Simulation summary

DFT-HSE06 run on RbScTe₂ in No. 194, (112̄0) surface plane, 8.5 Å film finished: electron affinity = 2.56 eV
DFT-PBEsol run on MgY₂Au in No. 123 finished: elastic Debye temperature θD = 232.9 K
DFT-r2SCAN run on Na₄CdAs₂ in No. 166 finished: length of lattice vector a = 5.107 Å, c-axis lattice parameter = 26.29 Å
DFT-PBEsol run on Ba₂CuAgNi₂F₁₂ in No. 5 (remark: doubtful) finished: largest on-site spin moment = 1.631 μB
optB86b-vdW run on Au₂Ag₃Zn₆ in No. 12 (remark: doubtful) finished: DOS within ~0.4 eV of EF = 0.302 states/eV per atom
DFT-PBEsol run on Ga₂Al₅GeSb₈ in No. 5, middle pair finished: energy change ΔE on forming the pair from isolated defects = 0.006 eV
DFT-r2SCAN run on Pd7Au6Sn3 in P4/mmm, neutral Au-on-Sn antisite (next to 4 Au and 8 Pd), 32-atom cell, from the pure elements finished: defect formation energy = 0.61 eV
AM05 run on Heusler MnPd₂In, (110) surface plane, 4.5 Å film (remark: doubtful) finished: DOS within ~0.2 eV of EF = 0.568 states/eV per atom
HSE06+D3(BJ) run on CdI2-type SiS₂, substitutional Zn impurity at the Si site, 1 in 9 finished: ΔE_sub = 3.04 eV
DFT-r2SCAN run on SrCo4Ge6, (001) film, about 8 Å thick (on the ordered crystal's own axes) (remark: doubtful: the gap is so narrow that the bands may be crossed or inverted) finished: theoretical minimum direct band gap = 0.154 eV
DFT-PBEsol run on Sr₂CaPd₃Sb₄ in No. 115, neutral Sb vacancy (site 2 of 3), 30-atom cell, from the pure elements finished: defect formation energy = 1.18 eV
HSE06+D3(BJ) run on 6R-TaS2 in R3m, C substituting for S (site 3 of 4), 1 in 16 finished: DOS within ~0.4 eV of EF = 0.319 states/eV per atom
SOGGA11 run on ω-Ti, Al on a lattice site (14-fold site), 1 in 36 (remark: doubtful: it includes the strain energy of another functional's geometry) finished: ΔE_sub = -0.70 eV
DFT (LDA) run on ScMoC₂ in No. 194, (112̄0) surface plane, 7.8 Å film finished: DOS within ~0.2 eV of EF = 0.606 states/eV per atom
r2SCAN+D3(BJ)-ATM+SOC run on Cr3Si-type Mo₃Si, substitutional Sr impurity at the Mo site, 1 in 24 finished: DOS within ~0.4 eV of EF = 0.481 states/eV per atom
DFT (LDA) run on Mn₂Ga₂Sn in No. 164 finished: net spin moment = 0.99 μB per atom